## VMo3H4 [P63/mmc]
r²SCAN results
bulk elastic modulus: 244 GPa